CH3CH2O adsorbed on Ir(111) precovered with 3.1 acac per nm², 1.61 nm² cell, acac: acetylacetonate / rev-vdW-DF2 (remark: this method missed its lab check on clean surfaces; the layer has a lower arrangement that the search missed; the search may have missed a lower arrangement of the layer) / formation energy (against CH4(g), H2O(g) and H2(g)) 2.01 eV
water molecule added to amorphous gallium–zinc oxide (Ga:Zn = 2:1), either intact or as two hydroxyl groups, mean over sites at the edges of voids, E<sub>F</sub> at the conduction-band minimum, relative to water vapour / DD-PBE0 (remark: a learned potential made the glass; not checked against measurements, and a related check on crystals missed; without dispersion) / formation energy (charge 0, as two hydroxyls) -0.76 eV / formation energy (charge 0, as a whole molecule) -0.51 eV
H interstitial near the Ge(001) interface with GeO<sub>2</sub>, 0.3 Å into the amorphous GeO2 from interface 2, bonded to 1 O at charge +1, bonded to 1 O at charge -1, Fermi level at the VBM of Ge, against H2 molecules / DFT (r2SCAN) (remark: one site in one model; not checked against measurements) / formation energy (charge +1) 0.19 eV
CH<sub>2</sub> adsorbed on a silicon-terminated CoSi<sub>2</sub>(111) slab precovered with 2.7 cobalt atoms per nm², surface cell area 1.12 nm² / optB88-vdW//rev-vdW-DF2 (remark: the same calculation in rev-vdW-DF2 missed its lab check on clean surfaces) / formation energy (against CH4(g) and H2(g)) 0.84 eV / change in adsorption energy from the clean surface (positive if weaker) 0.04 eV
NH2 adsorbed on Ru(0001) precovered with 3.1 Me-amd per nm², 1.59 nm² cell, Me-amd: N,N'-dimethylacetamidinate / RPBE//rev-vdW-DF2 (remark: the same calculation in rev-vdW-DF2 missed its lab check on clean surfaces) / formation energy (against NH3(g) and H2(g)) 0.28 eV
atomic C adsorbed on Al/Co-terminated CoAl(110) precovered with 14.3 Al per nm², 0.91 nm² cell / optB88-vdW//rev-vdW-DF2 (remark: the same calculation in rev-vdW-DF2 missed its lab check on clean surfaces; the surface itself rearranges) / formation energy (against CH4(g) and H2(g)) 1.33 eV / change in adsorption energy from the clean surface (positive if weaker) -0.19 eV
cyclo[CH<sub>2</sub>CHCHCHCHCH] on Si/Ti-terminated (131)-oriented TiSi<sub>2</sub> (C54 structure type, axes chosen so that a < b < c) / optB88-vdW//rev-vdW-DF2 (remark: the same calculation in rev-vdW-DF2 missed its lab check) / formation energy (against CH4(g) and H2(g)) 5.07 eV
adsorbed Mo(PF<sub>3</sub>)<sub>5</sub> on Mo(110) with preadsorbed I at 3.4 atoms/nm², surface cell area 1.75 nm² / optB88-vdW//rev-vdW-DF2 (remark: the same calculation in rev-vdW-DF2 missed its lab check on clean surfaces; an adsorbed state may be short-lived) / formation energy (against Mo(s), HF(g), PH3(g) and H2(g)) -11.97 eV
an O vacancy in amorphous In-Ga-Mg oxide (In:Ga:Mg = 1:1:1), mean over sites, Fermi level at the conduction band minimum, against ½O2 / DD-PBE0 (remark: a learned potential made the glass; not checked against measurements) / formation energy (charge +2) 5.38 eV
interstitial O<sub>2</sub> in amorphous Ga-Zn-O (Ga:Zn = 1:1), located by a void, where at net charge 0 it sits as triplet molecular O<sub>2</sub>, one end forming a 2.36 Å Zn–O bond and the other O free of metal bonds, electron chemical potential at the CBM, referred to gaseous O<sub>2</sub> / HISS (remark: a learned potential made the glass; not checked against measurements, and a related check on crystals missed; without dispersion; one site in one model) / formation energy (charge 0) 0.80 eV / formation energy (charge -1) -0.69 eV / formation energy (charge -2) -1.94 eV
fluorine interstitial defect in a-In-Ga-O, In/Ga = 1/5, site where it relaxes to a fluoride ion in the -1 charge state, F coordinated to Ga (1.83 Å) and In (2.15 Å), Fermi level at the CBM, relative to ½F<sub>2</sub> / DFT (r2SCAN) (remark: a learned potential made the glass; not checked against measurements; one site in one model) / formation energy (charge -1) -3.22 eV
Hf(cyclo[C(CH2)CHCHCHCH])(MeCp) adsorbed on Hf/N-terminated HfN(100) / optB88-vdW//rev-vdW-DF2 (remark: the same calculation in rev-vdW-DF2 missed its lab check; an adsorbate's ring lies on the surface, and has nearly left its metal) / formation energy (against Hf(s), CH4(g) and H2(g)) 9.14 eV
interstitial hydrogen close to the interface between Si<sub>3</sub>N<sub>4</sub> and GaN(1-100), 0.0 Å into the GaN from interface 2, bonded to 1 N at charge +1, bonded to 1 Si at charge -1, Fermi level at the VBM of GaN, against H2 molecules / DFT (r2SCAN) (remark: one site in one model; the defect moves or rebonds away from this site; the H stays a proton, with its electrons on the stack's own atoms; not checked against measurements) / formation energy (charge 0) 1.43 eV
atomic H on Ni-precovered (7.8 nm⁻²) Ni/Si-terminated NiSi(111), surface cell area 1.16 nm² / r2SCAN+rVV10//rev-vdW-DF2 (remark: the same calculation in rev-vdW-DF2 missed its lab check on clean surfaces) / formation energy (against H2(g)) -0.80 eV / change in adsorption energy from the clean surface (positive if weaker) -0.05 eV
CH<sub>3</sub>CH(CH<sub>3</sub>)O(ads) on Co(0001) / rev-vdW-DF2 (remark: this method missed its lab check) / formation energy (against CH4(g), H2O(g) and H2(g)) 1.09 eV
H* on Si-terminated TaSi<sub>2</sub>(10-12) with CH<sub>3</sub>* preadsorbed at a coverage of 7.9 nm⁻², surface cell area 1.53 nm² / r2SCAN+rVV10//rev-vdW-DF2 (remark: the same calculation in rev-vdW-DF2 missed its lab check on clean surfaces; the surface itself rearranges; the layer has a lower arrangement that the search missed) / formation energy (against H2(g)) -0.85 eV / change in adsorption energy from the clean surface (positive if weaker) -0.39 eV
SiH<sub>3</sub>SiHSiH<sub>3</sub>(ads) on Si-terminated t-WSi<sub>2</sub>(112) (Br precoverage = 6.4 nm⁻²), surface cell area 1.24 nm² / optB88-vdW//rev-vdW-DF2 (remark: the same calculation in rev-vdW-DF2 missed its lab check on clean surfaces; the surface itself rearranges; the layer rearranges into a higher form than its reference, and a lower one may exist; the layer has a lower arrangement that the search missed) / formation energy (against SiH4(g) and H2(g)) -0.50 eV / change in adsorption energy from the clean surface (positive if weaker) 0.66 eV
N on O's site in amorphous Ga-Zn oxide (Ga:Zn = 1:2), mean over sites, Fermi level at the conduction band minimum, against ½N2 and ½O2 / HISS (remark: a learned potential made the glass; not checked against measurements, and a related check on crystals missed; a single hole may be bound too weakly) / formation energy (charge 0) 4.71 eV
an O vacancy near the interface of monoclinic HfO2(001) on amorphous SiO2, 0.8 Å into the monoclinic HfO2 from interface 2, at a site bonded to 2 Hf, Fermi level at the VBM of monoclinic HfO2, against O2 molecules / hybrid DFT (HSE06) (remark: one site in one model; a lower state of another sort isn't counted; not checked against measurements) / formation energy (charge +2) -1.45 eV
O vacancy near the interface of a-SiO<sub>2</sub> on ML MoS<sub>2</sub>, interface 1, 6.1 Å into a-SiO<sub>2</sub>, site CN = 2 (Si), ε<sub>F</sub> at VBM of ML-MoS<sub>2</sub>, μ set by the O<sub>2</sub> molecule / HSE06+D3(BJ) (remark: one site in one model; not checked against measurements) / formation energy (charge +2) 5.11 eV / formation energy (charge +1) 5.76 eV / formation energy (charge 0) 5.85 eV
a C vacancy near the interface of Al2O3 on 4H-SiC(0001), 5.9 Å into the 4H-SiC from interface 2, the C face, (000-1), of 4H-SiC against Al2O3, at a site bonded to 4 Si, Fermi level at the VBM of 4H-SiC, against graphite / hybrid DFT (HSE06) (remark: one site in one model; not checked against measurements) / formation energy (charge +2) 1.58 eV / formation energy (charge +1) 3.16 eV / formation energy (charge 0) 4.83 eV / formation energy (charge -1) 7.68 eV / formation energy (charge -2) 10.46 eV
Al-on-Zn substitutional defect near the amorphous Al<sub>2</sub>O<sub>3</sub>/amorphous InGaZn<sub>4</sub>O<sub>7</sub> heterointerface, 1.5 Å into the amorphous InGaZn4O7 from interface 2, at a site bonded to 4 O, Fermi level at the VBM of amorphous InGaZn4O7, against fcc Al and hcp Zn / HISS (remark: one site in one model; a hybrid's energy for a metal is a doubtful reference; not checked against measurements) / formation energy (charge +1) -6.00 eV
O vacancy near the a-Al<sub>2</sub>O<sub>3</sub>/ZnO(11-20) interface, 2.4 Å into the ZnO from interface 2, at a site bonded to 4 Zn, Fermi level at the VBM of ZnO, against O2 molecules / DFT (r2SCAN) (remark: one site in one model; not converged with the cell's size; not checked against measurements) / formation energy (charge +2) 2.06 eV / formation energy (charge +1) 3.25 eV / formation energy (charge 0) 4.05 eV
Cu(cod) adsorbed on Al/Cu-terminated η2-CuAl(001) (axes b < c < a), cod: 1,5-cyclooctadiene / optB88-vdW//rev-vdW-DF2 (remark: the same calculation in rev-vdW-DF2 missed its lab check) / formation energy (against Cu(s), CH4(g) and H2(g)) 7.17 eV
interstitial H in a non-crystalline In-Hf-Zn mixed oxide (In:Hf:Zn = 3:1:2 by moles of metal), mean over 3 sites with 2 neighbouring Zn, E<sub>F</sub> at the conduction-band minimum, referenced to ½H<sub>2</sub> / hybrid DFT (HSE06) (remark: a learned potential made the glass; not checked against measurements) / formation energy (charge -1, counting only the hydride at -1) 0.67 eV
Al(CH<sub>3</sub>)<sub>2</sub> adsorbed on the Al-terminated Al<sub>3</sub>Ti(110) surface precovered with 17.1 Al atoms/nm², surface cell area 1.4 nm² / RPBE//rev-vdW-DF2 (remark: the same calculation in rev-vdW-DF2 missed its lab check on clean surfaces) / formation energy (against Al(s), CH4(g) and H2(g)) 1.30 eV
a-ZrO<sub>2</sub>/a-SiO<sub>2</sub> interface with a nearby oxygen vacancy, 4.7 Å into a-ZrO<sub>2</sub> from interface 2, 2 Zr neighbors, E<sub>F</sub> = E<sub>VBM</sub>(a-ZrO<sub>2</sub>), O<sub>2</sub> molecule reference / hybrid DFT (HSE06) (remark: one site in one model; not checked against measurements) / formation energy (charge +1) 2.10 eV / formation energy (charge 0) 6.39 eV
SiHI2 adsorbed on Si-terminated MnP-type RhSi(011) (axes b < a < c) precovered with 8.2 I per nm², 1.58 nm² cell / RPBE//rev-vdW-DF2 (remark: the same calculation in rev-vdW-DF2 missed its lab check on clean surfaces; the layer rearranges into a higher form than its reference, and a lower one may exist) / formation energy (against HI(g), SiH4(g) and H2(g)) 1.58 eV
Zn-on-Hf substitutional defect near the amorphous HfO<sub>2</sub>/amorphous InGa<sub>3</sub>Zn<sub>2</sub>O<sub>8</sub> heterointerface, 0.1 Å into the amorphous InGa3Zn2O8 from interface 1, at a site bonded to 6 O, Fermi level at the VBM of amorphous InGa3Zn2O8, against hcp Zn and hcp Hf / HISS (remark: one site in one model; includes a wider rearrangement of the stack; not converged with the cell's size; a hybrid's energy for a metal is a doubtful reference; not checked against measurements) / formation energy (charge +2) 5.85 eV / formation energy (charge +1) 6.55 eV / formation energy (charge 0) 8.86 eV / formation energy (charge -1) 11.05 eV
interstitial O atom in the vicinity of the a-HfO<sub>2</sub>/a-InGaZnO<sub>4</sub> interface, depth 5.5 Å in amorphous HfO<sub>2</sub> measured from interface 2, bonds to 2 Hf and 1 O in the +2 charge state and to 3 Hf in the -2 state, Fermi energy at the VBM of a-InGaZnO<sub>4</sub>, referenced to molecular O<sub>2</sub> / DFT (r2SCAN) (remark: one site in one model; the defect moves or rebonds away from this site; not checked against measurements) / formation energy (charge +2) -0.15 eV / formation energy (charge 0) 0.58 eV
RuH2(PF3) adsorbed on Al/Ru-terminated RuAl(110) / r2SCAN+rVV10//rev-vdW-DF2 (remark: the same calculation in rev-vdW-DF2 missed its lab check; a ligand is bound by another atom than usual; some starts fell apart, so it may be short-lived; the slab's lower magnetic state isn't used) / formation energy (against Ru(s), HF(g), PH3(g) and H2(g)) -3.12 eV
SiH<sub>3</sub>SiHSiH<sub>3</sub>* on Cl-precovered Ni-terminated δ-Ni<sub>2</sub>Si(100) (cell axes ordered b < a < c, 5.7 Cl per nm²), surface cell area 1.05 nm² / r2SCAN+rVV10//rev-vdW-DF2 (remark: the same calculation in rev-vdW-DF2 missed its lab check on clean surfaces) / formation energy (against SiH4(g) and H2(g)) -1.84 eV